First-principles data

* Ga4S4TeSe (Imm2): vdW-DF3-opt2 (remark: doubtful: it includes the strain energy of another functional's geometry) mixing energy relative to Ga₂S₂Te and Ga₂S₂Se in the I41md structure 1.664 meV per atom